Computed values

With RPBE//r2SCAN+rVV10, we obtain for the reaction GaCH3(g) + NH2* → NH(GaH(CH3))* (insertion in a surface bond) at a surface In atom on otherwise H-covered InN(0001) (H on three top atoms in four, a neighbouring In bears H, 1.30 nm² cell) (remark: not checked against measurements; its electronic state is in doubt; the path was followed in a higher electronic state; the surface has already gained unpaired spins; the surface rearranged as it relaxed) an activation barrier (from the adsorbed state) of 1.51 eV.

With DD-r2SCAN, we obtain for a missing zinc atom (VZn) in sphalerite zinc selenide (total spin moment of 1 μB in the -1 charge state and 0 μB in the -2 charge state) (remark: from an extrapolated curve; such values missed their lab check) a relaxation energy (charge -1, from the geometry of charge -2) of 0.22 eV and a Huang Rhys factor (charge -1, from the geometry of charge -2) of 17.

Calculations on a Ga atom (bonded to 4 O at 1.83 to 1.91 Å) in In-Ga-Zn oxide (amorphous, 2:1:3 metal atomic ratio) (defect-free, melt-quenched sample 3) with r2SCAN with semicore states (remark: such values missed their lab check; a learned potential made the glass) yield a quadrupole coupling C_Q of ⁷¹Ga of 12.1 MHz.

With rev-vdW-DF2, we obtain for the reaction Ni(dmap)2(g) + 2 AlH(CH3)2(g) → Ni(s) + 2 Al(dmap)(CH3)2(g) + H2(g) (dmap: 1-dimethylamino-2-propoxide) (remark: this method missed its lab check, putting depositions too far uphill) an electronic reaction energy of -4.97 eV, a reaction free energy with each gas at 1 bar (200 °C) of -4.60 eV, a reaction free energy with each gas at 1 bar (300 °C) of -4.55 eV and a reaction free energy with each gas at 1 bar (400 °C) of -4.49 eV.

Calculations on a single Zr adatom at a close-packed step on vicinal V(110) with transition-state theory on PBEsol (remark: the same calculation in r2SCAN+rVV10 missed its lab check on barriers) yield a rate per path of hopping along the step's foot (25 °C) of 7.3e+08 s⁻¹, a rate per path of hopping along the step's foot (100 °C) of 3.6e+09 s⁻¹, a rate per path of hopping along the step's foot (250 °C) of 2.3e+10 s⁻¹ and a rate per path of hopping along the step's foot (400 °C) of 6.2e+10 s⁻¹.

With r2SCAN, we obtain for the arsenic–phosphorus complex (AsTe–PTe) in zinc-blende cadmium telluride (charge state +2) a Bader charge of Te (one atom 4.4 Å from the defect's centre) of -0.58 e, a Bader charge of Cd (one atom 4.8 Å from the defect's centre) of 0.58 e, a Bader charge of Te (one atom 5.0 Å from the defect's centre) of -0.60 e, a Bader charge of Te (one atom 5.3 Å from the defect's centre) of -0.56 e, a Bader charge of Te (mean over 2 atoms 5.7 Å from the defect's centre) of -0.59 e and a Bader charge of Cd (one atom 5.7 Å from the defect's centre) of 0.56 e.

Calculations on near-interface C_O with added H in a-SiO2/a-InGaZnO4 (model 2) (d_int = 6.6 Å (in a-InGaZnO4, from interface #1)) with HSE06 (remark: one site in one model; one charge is only metastable; the glass itself may hold the carrier; a nearby site is lower; a lower state of another sort isn't counted; includes a wider rearrangement of the stack; its depth differs with its charge; this method missed its lab check) yield a transition level above valence band of amorphous InGaZnO4 (+3/+2) of -0.04 eV.

Calculations on the recoil ejection of Pt from the surface of clean (111) surface of platinum (θ = 25° from the outward normal, φ random over open azimuths, highest atom Pt with 9 Pt-Pt surface bonds, ER = 10.52 eV, 0.80 nm² cell, T = 0 K, one trajectory) with r2SCAN molecular dynamics yield a magnetic moment within the Pt's atomic spheres (at 163.2 fs) of 1.30 μB, a magnetic moment within the Pt's atomic spheres (at 206.59 fs) of 1.46 μB and a magnetic moment within the Pt's atomic spheres (at 263.84 fs) of 1.52 μB.

With HSE06, we obtain for an N atom (bonded to 3 Si at 1.66 to 1.85 Å; 1.7 Å from the defect's centre; 3.6 Å into the amorphous Si3N4 from the interface at the N face (000-1) of Al0.25Ga0.75N) at a Si dangling bond (backed by three N) (charge +1; 4.9 Å into the amorphous Si3N4 from the interface at the N face (000-1) of Al0.25Ga0.75N) in a stack of Si3N4 on the polar faces of Al0.25Ga0.75N (remark: one small model of the interface) an intrinsic-atomic-orbital (IAO) charge of N (ground state) of -1.08 e.

Calculations on a free-standing 1.11 nm thick (001) film of NiSi [Pnma] (16 atomic layers, both faces Si-terminated and cut 0.59 Å above the next Ni layer, with 5.9 H atoms/nm² adsorbed in an ordered layer on the top face) with RPBE on rescaled r2SCAN geometries (remark: not checked against measurements) yield an adsorption energy per H atom (against ½ H2, negative if bound, without zero-point energy) of -0.37 eV.

With PBEsol on r2SCAN geometries, we obtain for an additional nickel atom in the amorphous GeSe matrix (q = 0, average of the lowest-energy sites of the cells) (remark: not checked against measurements; a learned potential made the glass) a solution energy (against bulk Ni) of -0.53 eV and a solution energy (against a free Ni atom) of -5.99 eV.

Calculations on H-segregated Cu(111)/W(110) coincidence interface (interstitial solute at its most stable position, 1.11 nm² of interface per solute, lattices rotated 5.3° and matched at 10:8 surface cells, imposed tungsten strains -0.3% and -2.3%) with r2SCAN (remark: not checked against measurements; an idealized interface, with no sites tried inside the W) yield a segregation energy from an interstitial site in bulk Cu (negative if bound) of -0.30 eV.

Calculations on a gain peak (mostly the antisymmetric deformation of CH3 bonded to Si) in the infrared difference spectrum (after less before, reacting groups only, field normal to the surface, 20 cm-1 line width) of the step O-H* + SiMe3(NEt2) → O-SiMe2(NEt2)* + CH4 on SiO2(101) (α-cristobalite, 4.9 single silanols/nm²) (1.6 nm² supercell) with r2SCAN+rVV10 (remark: such values missed their lab check in r2SCAN+rVV10; the product may have lower forms) yield a harmonic wavenumber of 1449 cm-1.

With LAK on r2SCAN geometries, we obtain for an O atom (bonded to 1 In, 1 Ga and 2 Zn at 1.98 to 2.16 Å) in In-Ga-Zn oxide (amorphous, 5:1:3 metal atomic ratio) (defect-free, melt-quenched sample 5) (remark: such values missed their lab check; a learned potential made the glass) a quadrupole coupling C_Q of ¹⁷O of 2.21 MHz.

Calculations on Ga on Nb's site in amorphous NbN (mean over sites) with PBEsol on r2SCAN geometries (remark: not checked against measurements; a learned potential made the glass; some hops differ from the host atom's; only 2 sites gave a value; sites were chosen for an easy hop of the host's atom) yield a binding energy to a neighbouring Nb vacancy (positive if they attract) of 0.03 eV.

Calculations on the reaction Si3H8* → SiH3SiH2* + SiH3* on Si-terminated CoSi2(111) precovered with 3.4 acac per nm² (1.49 nm² cell, acac: acetylacetonate) with harmonic transition-state theory on optB88-vdW//rev-vdW-DF2 (remark: the same calculation in rev-vdW-DF2 missed its lab check on clean surfaces' barriers; the layer has a lower arrangement that the search missed; the barrier may be too low, as DFT didn't follow the whole path) yield a log10 of the forward rate constant in s⁻¹ (200 °C) of -1.1, a log10 of the forward rate constant in s⁻¹ (300 °C) of 1.0, a log10 of the forward rate constant in s⁻¹ (400 °C) of 2.5 and a log10 of the reaction probability per collision from the gas (300 °C, if the layer doesn't block it) of -11.2.

Calculations on an O atom (bonded to 2 In and 2 Zn; 2.76 Å from the defect) (the lower in coupling of 2 such) at an O vacancy holding two H (charge 0; as two H on metals; the missing O was bonded to 2 In and 2 Zn; nearest metals In at 2.0 Å, Zn at 2.1 Å, Zn at 2.2 Å, In at 2.9 Å and Ga at 3.1 Å) in In-Ga-Zn oxide (amorphous, 1:1:4 metal atomic ratio) with r2SCAN (remark: such values missed their lab check; a learned potential made the glass) yield a quadrupole coupling C_Q of ¹⁷O of 1.98 MHz and a field-gradient asymmetry η of 0.56.

With r2SCAN ΔSCF on HSE06 geometries, we obtain for an O atom (bonded to 2 Si at 1.61 to 1.62 Å with an angle of 124°; 5.2 Å from the defect's centre; 2.7 Å into the amorphous SiO2 from the interface) at an O vacancy (charge 0; 0.5 Å into the amorphous Al2O3 from the interface) in a stack of amorphous SiO2 capped with amorphous Al2O3 (remark: atoms' shifts narrowly missed their lab check; one small model of the interface; includes this model's interface dipole) a core-level O 1s binding-energy shift (relative to the mean line inside the amorphous Al2O3 without the defect) of 0.52 eV.

With PBE0-D3(BJ)/SMD//B3LYP-D4 with 12 explicit outer waters, we obtain for the formation of [CoBr(H2O)5]²⁺ from [Co(H2O)6]³⁺ and Br⁻ in aqueous solution with release of H2O (remark: the same calculation in ωB97M-V/SMD missed its lab check; the method's mean absolute error on like measurements is 3.3 log units; a species may have a lower form) a log10 of the binding constant at 25 °C of 0.1.

With r2SCAN+rVV10//rev-vdW-DF2, we obtain for the reaction Al(CH3)3* → Al(CH3)2* + CH3* on Al-terminated θ-CuAl2(001) precovered with 2.2 Me-amd per nm² (1.83 nm² cell, Me-amd: N,N'-dimethylacetamidinate) (remark: the same calculation in rev-vdW-DF2 missed its lab check on clean surfaces' barriers; the layer has a lower arrangement that the search missed; the clean surface's cell may differ in width) an energy of the transition state less that on the clean surface, both relative to the gas of 0.22 eV.

With HSE06 ΔSCF on r2SCAN+rVV10 geometries, we obtain for a C atom (in CH4GaO; bonded to 3 H and Ga) of the adsorbed product of the step O-GaMe2* + H2O → O-GaMe(OH)* + CH4 (earlier: GaMe3 binds at O-H and loses Me as CH4) on hydroxylated β-Ga2O3(010) surface with 5.8 terminal and 5.8 bridging OH groups per nm² (adsorption density 0.73 nm⁻²) (remark: not checked against measurements; the product may have lower forms) a core-level C 1s binding-energy shift (relative to C bonded to 3 H and Ga in gaseous GaMe3) of -0.10 eV.

With B3LYP-D4/C-PCM, we obtain for Ge–O bond cleavage in Ge(SiH3)3-OH (a cluster model of SiGe) by H3PO4 in aqueous solution (with 3 extra water molecules treated explicitly, 1 mol L⁻¹ etchant, direct pathway involving no adduct) (remark: this method missed its lab check) a Gibbs energy rise at 25 °C (between the two points that set ωB97M-V's barrier) of 52.2 kJ/mol.

Calculations on GaEt3 adsorbed on chlorinated rutile TiO2(110), with 2.6 terminal Cl and 2.6 bridging Cl per nm² (coverage 0.87 per nm², reacted: split into GaC4H10 (on Cl) and C2H5 (on O), 1 Ga-C bond opened) with rev-vdW-DF2//r2SCAN+rVV10 (remark: not checked against measurements; depends on the slab's thickness; other products may be lower) yield a reactive adsorption energy from the gas (negative if exothermic) of -1.58 eV.

Calculations on the germanium–nitrogen complex (Ge_Ga–N_i) in wurtzite gallium nitride [P6_3mc] (total spin moment of 1 μB in the +1 charge state and 0 μB in the 0 charge state) with r2SCAN + one-dimensional multiphonon theory with HSE06 coupling (remark: the carrier changes its orbital on the way; other routes probably dominate; such values missed their lab check badly, and real capture can be far faster) yield a direct multiphonon capture cross-section at 300 K (electron capture at charge +1) of 9.1e-17 cm².

Calculations on V_Ge near the interface of HfO2 over SiO2 on Si0.75Ge0.25(001) biaxially strained to Si (7.3 Å into the Si0.75Ge0.25 from interface 4, the lower (001) face of Si0.75Ge0.25 against SiO2, at a site bonded to 1 Ge + 3 Si, Fermi level at the VBM of Si0.75Ge0.25, against Ge) with r2SCAN (remark: one site in one model; the defect moves or rebonds away from this site; not converged with the cell's size; not checked against measurements) yield a formation energy (charge -1) of 3.36 eV and a formation energy (charge -2) of 3.74 eV.

Calculations on La_Ru in an amorphous Al2O3 stack between Ru(0001) electrodes (electrode termination layer at interface 1, bonded to 1 O and 9 Ru atoms, sheet density 10.5×10¹³/cm²) with LAK (remark: one site in one model; not checked against measurements) yield a formation energy at the electrode's Fermi level (against double hcp La and hcp Ru) of -0.09 eV.

With HSE06-D3(BJ)//r2SCAN+rVV10, we obtain for the etch step SF6(g) → 2 F (each on 1 Si) + SF4 (on 1 Ge), where the SF4 is held only through its F, with no bond from its S to the surface (SF6 breaking its S-F bond) on bare Si0.5Ge0.5(100) with buckled dimers (p(2×2)) (1.22 nm² supercell) (remark: not checked against measurements; one random arrangement of the alloy) an adsorption energy before reaction (negative if bound) of -0.28 eV and a reaction energy (from the separated reactants to the product) of -4.55 eV.

With ωB97M-V/C-PCM//B3LYP-D4, we obtain for the aqueous cleavage of the Si-N bond of Si(NH2)2F-N(SiH3)2 (a cluster model of silicon nitride) by HO2⁻ (keeping its O-O bond) (3 further explicit waters, etchant at 1 mol/L, associative path) (remark: this method missed its lab check; probably overstates the barrier, as another protonated group would leave first; ωB97M-V's Si-N barriers are far below those from measured etch rates) a Gibbs energy barrier at 25 °C (largest rise from the reactants or any minimum reached first) of 80.7 kJ/mol and a log10 of the Eyring rate per bond in s⁻¹ (25 °C, 1 mol/L of etchant) of -1.3.

With PBEsol on rescaled r2SCAN geometries, we obtain for a suspended (110)-oriented film, 1.91 nm in thickness, of OsAl [Pm-3m] (9-atomic-layer-thick film) a density of states at the Fermi level of 0.787 states/(eV atom).

With r2SCAN, we obtain for hexagonal AlN (P63mc) in which Si substitutes for 1.39% of the Al (dopant concentration 6.7×10²⁰ cm⁻³) (periodic array of neutral dopants, at the undoped r2SCAN lattice, site symmetry m) (remark: not checked against measurements; another form is close in energy, and other methods may prefer it) a mean linear lattice strain if the cell were freed of -0.030 %, a lattice strain along c if the cell were freed of 0.115 %, a lattice strain perpendicular to c if the cell were freed of -0.102 %, a linear lattice strain per dopant density of -0.44 Å³ and a calculated change in the band gap from the dopants' lattice strain alone of 0.020 eV.

With r2SCAN-D4//ωB97X-D3(BJ), we obtain for the gas-phase abstraction Ti(N(CH3)2)2Cl2 + OH → Ti(CH3NCH2)(N(CH3)2)Cl2 + H2O (remark: the same calculation in ωB97M-V missed its lab check on activation energies) an activation enthalpy at 298 K (from separated reactants, doublet path) of -124.9 kJ/mol.

With r2SCAN ΔSCF on r2SCAN+rVV10 geometries, we obtain for a Ta atom (in Cl4Ta; bonded to 4 Cl, and to Ta of the surface) of the adsorbed product of the step TaCl5 → TaCl4* + Cl* on adsorbate-free Ta(110) (adsorption density 0.81 nm⁻²) (remark: its lab check passed, but had no case like this; the product may have lower forms; less sure for a transition metal in a compound) a core-level Ta 4f7/2 binding energy (from the Fermi level, calibrated to one measured line) of 23.19 eV, a core-level Ta 4f7/2 binding-energy shift (relative to the substrate's own line) of 1.62 eV, an initial-state part of the Ta 4f7/2 shift (relative to the substrate's own line) of 1.94 eV and a final-state (screening) part of the Ta 4f7/2 shift (relative to the substrate's own line) of -0.32 eV.